We ran PBEsol on CrMoN₂ [P3̄m1] (lattice fixed to that of NbMoN₂) and found that its density of electronic states g(E) within roughly 0.2 eV on either side of the Fermi level is 0.806 states/eV per atom, its spin polarization near the Fermi level is 29.44 % and its maximum site-projected spin moment is 0.999 μ_B.
We ran PBEsol on CoPdNi [P3m1] (+1.5% isotropic strain within the (112̄0) plane) and found that its density of electronic states g(E) within roughly 0.2 eV on either side of the Fermi level is 1.227 states/eV per atom, its ⟨vF⟩ is 3.030 10⁵ m/s, its spin polarization near the Fermi level is -71.03 %, its maximum site-projected spin moment is 1.825 μ_B, its E_strain is 6.367 meV/atom and its average in-plane stress (tensile positive) is 5.701 GPa.
When InGaN₂ [P4/mmm] (under 5 GPa pressure) is calculated with PBEsol+D3(BJ) (remark: doubtful), the density of electronic states g(E) within roughly 0.2 eV on either side of the Fermi level is 0.088 states/eV per atom.
When Li₂Pb [Fm3̄m] is calculated with RPBE (remark: doubtful), the density of electronic states g(E) within roughly 0.2 eV on either side of the Fermi level is 0.623 states/eV per atom.
When Mn₃ZnN [Pm3̄m] (-3% isotropic strain within the (001) plane) is calculated with LDA, the density of electronic states g(E) within roughly 0.2 eV on either side of the Fermi level is 1.016 states/eV per atom, the spin polarization near the Fermi level is 0.88 % and the maximum site-projected spin moment is 1.064 μ_B. In the lab, unstrained Mn3ZnN (cubic, Pm-3m) shows an ordered moment of 1 μB (for Mn, 4.2 K, Mn II site).
We ran optB88-vdW on In₂PSb [R3m] (under 2 GPa pressure) (remark: doubtful) and found that its density of electronic states g(E) within roughly 0.2 eV on either side of the Fermi level is 0.060 states/eV per atom.
When TaVMo [P3m1] is calculated with PBE, the density of electronic states g(E) within roughly 0.2 eV on either side of the Fermi level is 1.097 states/eV per atom and the ⟨vF⟩ is 3.729 10⁵ m/s.
We ran r2SCAN on La₂NiLiSb₄ [P4̄m2] and found that its density of electronic states g(E) within roughly 0.2 eV on either side of the Fermi level is 0.377 states/eV per atom.
We ran PBEsol on SnNb₂CGe₂ [I4̄m2] (remark: doubtful: it relaxed to a cell whose proportions differ from the given one's by over 8%) and found that its density of electronic states g(E) within roughly 0.2 eV on either side of the Fermi level is 0.461 states/eV per atom.
We ran PBEsol on MoB [I4₁/amd] (remark: doubtful: the average over energy may be far from the value at the Fermi level itself, and can even change the other way) and found that its density of electronic states g(E) within roughly 0.2 eV on either side of the Fermi level is 0.323 states/eV per atom.
We ran r2SCAN on B₂NAs [P3m1] (lattice fixed to that of B₂NP) and found that its density of electronic states g(E) within roughly 0.2 eV on either side of the Fermi level is 0.054 states/eV per atom.
When AgGaOSe [Pmm2] (under 2 GPa pressure) is calculated with PBE+D3(BJ), the density of electronic states g(E) within roughly 0.2 eV on either side of the Fermi level is 0.346 states/eV per atom.
We ran PBE+SOC on LiAg₂Al [P4/mmm] (+1.5% isotropic strain within the (001) plane) and found that its density of electronic states g(E) within roughly 0.2 eV on either side of the Fermi level is 0.261 states/eV per atom and its ⟨vF⟩ is 11.85 10⁵ m/s.
We ran WC on GdYPt2Pb2 [R3m] and found that its density of electronic states g(E) within roughly 0.2 eV on either side of the Fermi level is 1.096 states/eV per atom, its spin polarization near the Fermi level is -10.39 % and its maximum site-projected spin moment is 7.017 μ_B.
We ran optB88-vdW on Sc3PbC [Pm-3m] (+1.5% biaxial strain in the (001) plane) and found that its density of electronic states g(E) within roughly 0.2 eV on either side of the Fermi level is 0.548 states/eV per atom.
We ran optB88-vdW on HgSiSb₂ [R3m] (lattice fixed to that of PbSiSb₂) and found that its density of electronic states g(E) within roughly 0.2 eV on either side of the Fermi level is 0.806 states/eV per atom and its ⟨vF⟩ is 3.581 10⁵ m/s.
When BaSrNiAsO₆ [F4̄3m] (+3% uniaxial strain parallel to [001]) is calculated with PBEsol (remark: doubtful), the density of electronic states g(E) within roughly 0.2 eV on either side of the Fermi level is 0.445 states/eV per atom.
We ran SCAN on VN [Fm3̄m] (lattice fixed to that of NbN) and found that its density of electronic states g(E) within roughly 0.2 eV on either side of the Fermi level is 1.109 states/eV per atom, its spin polarization near the Fermi level is 87.67 % and its maximum site-projected spin moment is 1.823 μ_B.
We ran r2SCAN+rVV10 on GaSnN₂ [R3̄m] (under 7.5 GPa pressure) and found that its density of electronic states g(E) within roughly 0.2 eV on either side of the Fermi level is 0.209 states/eV per atom and its ⟨vF⟩ is 8.856 10⁵ m/s.
When SiGe₅C₂ [P3m1] is calculated with GFN1-xTB (tight binding), the density of electronic states g(E) within roughly 0.2 eV on either side of the Fermi level is 0.252 states/eV per atom.
When Cd2ZrSnO6 [P4/mmm] is calculated with LDA (remark: doubtful), the density of electronic states g(E) within roughly 0.2 eV on either side of the Fermi level is 0.064 states/eV per atom.
When La₃PbN [Pm3̄m] (under 1 GPa pressure) is calculated with PBE, the density of electronic states g(E) within roughly 0.2 eV on either side of the Fermi level is 0.679 states/eV per atom.
When Nb₂W₃C₂N₃ [P6̄m2] (+2% isotropic strain within the (0001) plane) is calculated with PBE, the density of electronic states g(E) within roughly 0.2 eV on either side of the Fermi level is 0.273 states/eV per atom, the E_strain is 19.48 meV/atom and the average in-plane stress (tensile positive) is 14.13 GPa.
We ran AM05 on SnSb₂S₂Te₂ [I4̄m2] and found that its density of electronic states g(E) within roughly 0.2 eV on either side of the Fermi level is 0.385 states/eV per atom.